With PET-OMat-S (machine-learned potential), we obtain for Au4Ag5Sn3 in P3m1 (+2.4% equibiaxial strain in (0001)) an energy relative to the unstrained cell of 7.471 meV/atom and a mean in-plane stress, positive in tension of 2.486 GPa.

With PET-OMat-S (machine-learned potential), we obtain for an ultrathin sheet of WMoS4 (uniaxial strain of +2% in the sheet plane, transverse to the shortest primitive vector) an energy relative to the unstrained cell of 4.290 meV/atom and a uniaxial stress, positive in tension of 2.320 N/m.